Calculated properties

formula & space group & case & functional & remark & electron effective mass [electron masses] \\
\hline
ZrP2S6 & Fdd2 & at the lattice parameters of TiP2S6 & r2SCAN & doubtful & 1.31 \\